Calculated properties

| Formula | Case | Method | Remark | Result |
|---|---|---|---|---|
| amorphous In-Ga-Zn-O (In:Ga:Zn = 2:1:2) | O atom (bonded to 3 In and 1 Zn; 2.92 Å from the defect) at an O vacancy (charge 0; the missing O was bonded to 2 In and 1 Zn; nearest metals In at 1.7 Å, In at 1.9 Å, Zn at 2.0 Å, Zn at 2.9 Å and Ga at 3.6 Å) | HSE06 on r2SCAN geometries | such values missed their lab check; a learned potential made the glass | C_Q(¹⁷O) -1.41 MHz |
| monoclinic (P21/c) ZrO2 with Be on 3.12% of the cation sites and compensating vacancies on 1.56% of the O sites | clamped to the polar phase's (001) plane at 0% biaxial strain, in its own lowest orientation, one quasi-random Zr31BeO63 cell | r2SCAN+rVV10 | not checked against measurements | calculated energy band gap (counting any defect levels) 4.01 eV |
| Ru at the Mo(110)/N-terminated wurtzite AlN(000-1) coincidence interface | substituting on the most compressed Mo site, one solute atom per 0.84 nm², matched at 6:5 surface cells, rotated by 19.5°, AlN strained by 1.4% and -0.6% | r2SCAN meta-GGA | not checked against measurements; an idealized interface, with no sites tried inside the AlN | segregation energy relative to a substitutional site in bulk Mo (negative = favorable segregation) -0.34 eV |
| shorted FeCAP made of (001)-oriented Pca21 ZrO2 and (111)-oriented, titanium-terminated TiN electrodes | 8 cation planes thick, rock-salt TiN strained to fit the film, abrupt single-domain model, polarization counted from cubic fluorite, with 1/2 O removed and 1/2 F added for each outermost cation at its top interface, polarized away from the top interface | spin-polarized r2SCAN+rVV10 on geometries relaxed without spin | not checked against measurements; includes any change in the interface's reconstruction | energy change from the stoichiometric interface (relative to O2 and F2 at 0 K, uncorrected) 0.94 eV per O replaced |
| gallium zinc oxide (amorphous, 1 Ga per 5 Zn) | Ga atom (bonded to 4 O at 1.82 to 1.90 Å), pristine, quenched model 7 | r2SCAN meta-GGA | such values missed their lab check; a learned potential made the glass | C_Q(⁷¹Ga) 6.8 MHz; asymmetry parameter of the nuclear quadrupole interaction 0.71 |
| Janus monolayer Sn2SeTe of SnS type with Sn–Se in the top sublayer and Sn–Te in the bottom sublayer | polar shift rotated to zigzag, polar-phase lattice parameters | r2SCAN meta-GGA | not checked against measurements | energy measured from that of the polar phase 118.81 meV per 4-atom cell |
| gaseous Pd(allyl) | name: (allyl)palladium | binary-encounter-Bethe (BEB) theory on G0W0 levels//ωB97X-D3(BJ) | not checked against measurements | total electron-impact ionization cross section at 50 eV 16.0 Å²; total electron-impact ionization cross section at 70 eV 16.6 Å²; total electron-impact ionization cross section at 100 eV 16.1 Å²; total electron-impact ionization cross section at 200 eV 12.9 Å²; total electron-impact ionization cross section at 500 eV 7.67 Å²; total electron-impact ionization cross section at 1000 eV 4.67 Å² |
| the aqueous cleavage of the Si-Ge bond of Si(GeH3)(OH)2-GeH3 (a cluster model of SiGe) by water | 2 further explicit waters, in pure water, associative path | ωB97M-V/SMD//B3LYP-D4 | this method missed its lab check; the change with temperature is unreliable; ωB97M-V's barriers for Ge and SiGe are far above those from measured etch rates | Gibbs energy of activation at 80 °C taken as the largest increase from the reactants or any preceding minimum 88.2 kJ mol⁻¹; log10 of the Eyring rate constant per bond (s⁻¹) in pure water at 80 °C -0.2; Gibbs energy of activation at 160 °C taken as the largest increase from the reactants or any preceding minimum 100.9 kJ mol⁻¹; log10 of the Eyring rate constant per bond (s⁻¹) in pure water at 160 °C 0.8 |
| N interstitial near the amorphous HfO2/amorphous In3GaZn2O8 interface | 0.6 Å into the amorphous In3GaZn2O8 from interface 2, bonded to 2 O at charge +3, bonded to 2 Hf + 1 In + 1 O at charge -1 | HISS | one site in one model; includes a wider rearrangement of the stack; not converged with the cell's size; the same calculation in HSE06 missed its lab check | +3/+2 trap level above the valence band edge of amorphous In3GaZn2O8 1.65 eV |
| Ge(110):H (1 H per top Ge) | etch step F2(g) → F (on the site's neighbour Ge) + F (on the site's own Ge), with the surface's Ge-Ge (the named bond) parted (the first reaction of F2 near the Ge-Ge chain bond of (*Ge)(*GeH)2GeF), 1.36 nm² supercell | r2SCAN+rVV10 | its k-points omit Γ, so the gap may be too wide | calculated gap between the highest occupied and lowest unoccupied levels of the thin slab before reaction, including surface states 2.13 eV; calculated electronic band gap of the product-adsorbed thin slab, with surface states included 2.05 eV |
| gas-phase silylation NbH3Cp2 + SiH4 → NbH2(SiH3)Cp2 + H2 | - | transition-state theory with Eckart tunneling on PBE0-D3(BJ)//ωB97X-D3(BJ) | not checked against measurements; a lower saddle may exist | log₁₀ of the second-order rate constant (cm³ molecule⁻¹ s⁻¹) in the infinite-pressure limit at 100 °C -39.4; log₁₀ of the second-order rate constant (cm³ molecule⁻¹ s⁻¹) in the infinite-pressure limit at 200 °C -33.9; log₁₀ of the second-order rate constant (cm³ molecule⁻¹ s⁻¹) in the infinite-pressure limit at 300 °C -30.3; log₁₀ of the second-order rate constant (cm³ molecule⁻¹ s⁻¹) in the infinite-pressure limit at 400 °C -27.7 |
| bare (111)-oriented aluminum surface | S atom (in F3S, which has no bond to the surface; bonded to 3 F) of reacted SF6 (split into F3S (with no bond to the surface) and 3 × F (on Al)), surface coverage 0.91 nm⁻² | r2SCAN on r2SCAN+rVV10 geometries | other products may be lower; a charge-transfer final state, so the main line may lie higher | atoms-in-molecules (AIM) charge on S with the core vacancy present and its charge counted 1.37 e; extra electrons in the adsorbate's Bader volumes with the core hole relative to the ground state (overestimate of charge transfer) 1.05 |
| gas-phase protolysis WH2Cp2 + CH3CH2OH → WH(CH3CH2O)Cp2 + H2 | - | transition-state theory with Eckart tunneling on ωB97M-V//ωB97X-D3(BJ) | this method missed its lab check on rates | log₁₀ of the second-order rate constant (cm³ molecule⁻¹ s⁻¹) in the infinite-pressure limit at 100 °C -46.2; log₁₀ of the second-order rate constant (cm³ molecule⁻¹ s⁻¹) in the infinite-pressure limit at 200 °C -39.6; log₁₀ of the second-order rate constant (cm³ molecule⁻¹ s⁻¹) in the infinite-pressure limit at 300 °C -35.3; log₁₀ of the second-order rate constant (cm³ molecule⁻¹ s⁻¹) in the infinite-pressure limit at 400 °C -32.2 |
| Ir(acac)3(ads) → Ir(acac)2(ads) + acac(ads) on NH-precovered Ir(211) (5.5 NH/nm²) | 1.82 nm² cell, acac: acetylacetonate | RPBE//rev-vdW-DF2 | the layer rearranges into a higher form than its reference, and a lower one may exist; the search may have missed a lower arrangement of the layer; DFT didn't follow the whole path; the clean surface's value is doubtful; it binds differently on the clean surface | transition-state energy relative to that on the clean surface, both referenced to the gas phase 2.95 eV |
| gas-phase dissociative electron attachment e⁻ + NbF4(NHtBu) → NbF3(NHtBu) + F⁻ | - | PBE0-D3(BJ)//ωB97X-D3(BJ) | not checked against measurements | thermochemical threshold at 0 K 1.88 eV |
| α-cristobalite SiO2(101) with 4.9 single silanols per nm² | reaction O-AlMe2* + glycol → O-AlMe(OCH2CH2OH)* + CH4 (co-reactant's ligand exchange; following O-H* + AlMe3 → O-AlMe2* + CH4; the grafted Al is bonded to one O and one OH of the surface), 1.63 nm² cell | r2SCAN+rVV10 | - | new Al-O bond length in the product 1.74 Å; new H-O bond length in the product 1.00 Å |